NaBeP (P6_3/mmc, hexagonal), neutral Na-on-Be antisite (NaBe), 54-atom cell by DFT-HSE06 -> theoretical largest eigenvalue gap in the neighborhood of the Fermi level 1.181 eV, theoretical HOMO-LUMO gap 0.000 eV, total magnetic moment per cell 1 Bohr magnetons, largest local spin magnetic moment μ_spin 0.118 Bohr magnetons
Sr4Pd2LiCuAs4 (Imm2) by DFT-r2SCAN -> enthalpy of formation -1.08 eV per atom
TaV2Ru (F-43m) by PET-OMat-S (machine-learned potential) -> longitudinal sound velocity vl (polycrystalline) 5.412 km s⁻¹, polycrystalline transverse sound velocity 2.671 km s⁻¹, elastic-constant Debye temperature TD 365.1 K
Ca2VMnO7 (Cm, monoclinic), neutral vacant O site (Va_O) (site 3 of 5), 33-atom cell, from the pure elements by DFT-r2SCAN -> energy of formation 2.27 eV
Mg3Cd2HgS6 (Cm, monoclinic), Au at the Cd position (AuCd) (site 2 of 2), 1 in 6 by DFT-r2SCAN -> total magnetic moment per cell 1 Bohr magnetons, largest local spin magnetic moment μ_spin 0.258 Bohr magnetons
K2Na2Zn3CdBi2Sb2 (Cm, monoclinic) by PET-OMat-S (machine-learned potential) -> enthalpy of formation -0.27 eV per atom
SiGe(100) surface (Pnnm, orthorhombic), 11.1 Å film, hydrogen-capped by HSEsol -> CBM depth below vacuum 3.39 eV
ScTlGeCl6 (P312), (11-20) surface, 10.0 Å film by HSEsol -> theoretical E_gap 4.29 eV
NiRe2O8 (P-3m1), neutral Re vacancy, 33-atom cell by LDA+U -> total magnetic moment per cell 7 Bohr magnetons, largest local spin magnetic moment μ_spin 1.728 Bohr magnetons
YScAs(100) surface (P4/nmm, tetragonal), 12.2 Å film by DFT-r2SCAN -> surface energy per unit area 1.27 J/m2
Ag4Al3 (R3, rhombohedral) by PET-MAD-S 1.6 (machine-learned potential) -> enthalpy of formation -0.02 eV per atom
IrNiO4, (001)-oriented film, about 10 Å thick (on the ordered crystal's own axes), with N for the outermost O by DFT-PBEsol -> total magnetic moment per atom 0.03 Bohr magnetons per atom
Nb4C2SiGe(11-20) surface (P-6m2, hexagonal), 4.8 Å film by DFT-r2SCAN -> average nearest-neighbor distance ⟨dNN⟩ 2.232 Å, film thickness (nucleus to nucleus) 3.573 Å, minimum interatomic distance 2.062 Å
PdAu3Ag5Sn3 (P3m1, trigonal), In at the Pd position (InPd), 1 in 4 by DFT-HSE06 -> density of states N(E) averaged over approximately EF ± 0.4 eV 0.290 states/eV per atom
MnCr2Se4 (P-1, triclinic), neutral vacant Mn site (VMn), 28-atom cell, from the pure elements by DFT-r2SCAN (remark: doubtful: it includes the strain energy of another functional's geometry) -> energy of formation 1.52 eV
Ca2Pd3AgSb4 (P-4m2, tetragonal), neutral vacant Ca site (VCa), 30-atom cell, from the pure elements by SevenNet-l3i5 (machine-learned potential) -> energy of formation 2.74 eV
Ta2Ni3Al (P63/mmc), (10-10) surface, 8.4 Å film by MACE-MPA-0 (machine-learned potential) -> surface energy per unit area 2.56 J/m2
Ta5V2C7 (R-3m, rhombohedral), W at the Ta position (W_Ta) (site 3 of 3), 6.67% W by DFT-PBEsol -> density of states N(E) averaged over approximately EF ± 0.4 eV 0.394 states/eV per atom
InAl5 (P4/mmm), Zn substituting for Al (site 1 of 3), 1 in 20 by DFT-HSE06 (remark: doubtful: the k-mesh, or the interpolation on it, may be too coarse) -> energy of substitution 0.04 eV
LaBi2Sn3O6Br3 (Cm, monoclinic) by MACE-MPA-0 (machine-learned potential) -> volume 20.9 Å³ per atom
Ga3Al2SbN3As3 (P31m) by DFT-PBEsol (remark: doubtful: the cell is unstable against strain in DFT) -> stiffness matrix element C11 90.54 GPa, stiffness matrix element C12 21.60 GPa, stiffness matrix element C13 76.31 GPa, stiffness matrix element C33 157.7 GPa, stiffness matrix element C44 -13.78 GPa
Ta6CrRu(100) surface (I4/mmm, tetragonal), 4.5 Å film by r²SCAN+rVV10 -> surface energy per unit area 3.12 J/m2
MgSc2Zn (P4mm), neutral N interstitial, 32-atom cell by DFT-r2SCAN -> density of states N(E) averaged over approximately EF ± 0.4 eV 0.830 states/eV per atom
BeZnTe2(010) surface (Pmc2_1, orthorhombic), 14.3 Å film by DFT-HSE06 -> theoretical lowest direct band-gap energy E_dir 2.755 eV
Ti3C2Si MAX phase, Al at the Ti position (AlTi) (6-fold site), 1 in 24 by DFT-PBEsol -> density of states N(E) averaged over approximately EF ± 0.4 eV 0.296 states/eV per atom
IrSn (P-3m1, trigonal) by optB88-vdW -> density of states N(E) averaged over approximately EF ± 0.4 eV 0.432 states/eV per atom
In7Te10 (R32, rhombohedral), Pb at the In position (PbIn) (site 1 of 3), 1 in 14 by DFT-r2SCAN -> lattice parameter a 15.32 Å, c lattice constant 19.30 Å, average nearest-neighbor distance at the 4-coordinate dopant site 3.033 Å, per-atom volume change ΔV/V0 1.120 %
beta-LiPb, In at the Pb position (InPb), 1 in 16 by OFR2 (remark: doubtful: it includes the strain energy of another functional's geometry) -> energy of substitution 0.04 eV
TaNb3Ni16Al4 (P-43m) by DFT-r2SCAN (remark: doubtful: the cell and its end members may not have kept one structure) -> alloy formation enthalpy from the F-43m parent compounds NbNi4Al and TaNi4Al -0.246 meV atom⁻¹
NbSn2S5Se (P1), Ga substituting for Sn (next to 6 S), 1 in 8 by HSE06+D3(BJ) -> density of states N(E) averaged over approximately EF ± 0.4 eV 0.144 states/eV per atom
CuMnZrS4 (Imma, orthorhombic), neutral vacant Zr site (VZr), 28-atom cell, from the pure elements by DFT-r2SCAN -> energy of formation 7.39 eV
Ba2InGaO5 (Ima2, orthorhombic) by DFT-PBEsol -> lattice parameter a 15.44 Å, lattice parameter b 6.120 Å, c lattice constant 5.916 Å, ρ_calc 6.407 g/cm³, average nearest-neighbor distance ⟨dNN⟩ 2.106 Å, average distance from Ba to its 9 nearest neighbors 2.867 Å